Computed values

## BaCuO6I (space group P312), neutral lithium in an interstitial position (Li(i)), supercell size: 54 atoms
r2SCAN+rVV10 results
total magnetization of the cell: 11 μ_B
largest single-site spin moment (m_max): 0.998 μ_B

## In6P3AsSb2 (space group Pm), neutral arsenic-on-indium antisite (AsIn) (site 4 of 6), supercell size: 24 atoms
GGA-PBEsol results
total magnetization of the cell: 0.064 μ_B
largest single-site spin moment (m_max): 0.008 μ_B

## La2S2Po (space group P-3m1), antimony-on-polonium substitution (SbPo), 1 out of 6
GGA-PBEsol results
remark: doubtful
total magnetization of the cell: 0.433 μ_B
largest single-site spin moment (m_max): 0.087 μ_B

## ScGa3Al3N7 (space group Cm), neutral Al vacancy (site 3 of 3), 42-atom cell
r²SCAN results
total magnetization of the cell: 3 μ_B
largest single-site spin moment (m_max): 0.636 μ_B

## Cd6Se5Te (space group Pmm2), neutral Cd vacancy (site 4 of 4), 24-atom cell
r²SCAN results
remark: doubtful: the moment doesn't fit the electron count, so bands are partly filled on this k-mesh
total magnetization of the cell: 0.775 μ_B
largest single-site spin moment (m_max): 0.173 μ_B

## SrSiV2O8 (space group P-3), neutral copper in an interstitial position (Cu(i)), supercell size: 36 atoms
LDA+U results
total magnetization of the cell: 0.998 μ_B
largest single-site spin moment (m_max): 0.337 μ_B

## Cd2OS (space group I-42d), phosphorus-on-sulfur substitution (PS), doped with 25% phosphorus
rMGGAC results
total magnetization of the cell: 1 μ_B
largest single-site spin moment (m_max): 0.304 μ_B

## minium (red lead), silver-on-lead substitution (AgPb) (3-fold site), 1 out of 12
GGA-PBEsol results
total magnetization of the cell: 1 μ_B
largest single-site spin moment (m_max): 0.380 μ_B

## chalcopyrite silver aluminum selenide, cobalt-on-aluminum substitution (CoAl), doped with 25% cobalt
r2SCAN+rVV10 results
remark: doubtful
total magnetization of the cell: 2.085 μ_B

## In6PAs2Sb3 (space group Cm), neutral arsenic self-interstitial (As(i)), supercell size: 24 atoms
optB86b-vdW results
remark: doubtful
total magnetization of the cell: 0.236 μ_B
largest single-site spin moment (m_max): 0.062 μ_B

## Ca3AsP2 (space group P-62m), neutral nitrogen in an interstitial position (N(i)), supercell size: 36 atoms
optPBE-vdW results
remark: doubtful: the moment doesn't fit the electron count, so bands are partly filled on this k-mesh
total magnetization of the cell: 0.749 μ_B
largest single-site spin moment (m_max): 0.130 μ_B

## Na6CoSe4 (space group P6_3mc), neutral selenium-site vacancy (VSe) (7-fold site), supercell size: 44 atoms
GAM results
remark: doubtful
total magnetization of the cell: 10.04 μ_B

## MgSeO3 (space group Pnma), P substituting for O (site 2 of 2), 1 in 24
GGA-PBEsol results
total magnetization of the cell: 1 μ_B
largest single-site spin moment (m_max): 0.295 μ_B

## Cs2SnHgBr6 (space group Fm-3m), neutral tin-site vacancy (VSn), supercell size: 40 atoms
Hartree-Fock results
remark: doubtful
total magnetization of the cell: 2 μ_B

## Al2TaNbO8 (space group Cm), nitrogen-on-oxygen substitution (NO) (site 8 of 8), doped with 6.25% nitrogen
GGA-PBEsol results
total magnetization of the cell: 1 μ_B
largest single-site spin moment (m_max): 0.518 μ_B

## CuAlSTe (space group Cc), bismuth-on-tellurium substitution (BiTe), 1 out of 8
LDA+U results
remark: doubtful: the moment doesn't fit the electron count, so bands are partly filled on this k-mesh
total magnetization of the cell: 0.865 μ_B
largest single-site spin moment (m_max): 0.214 μ_B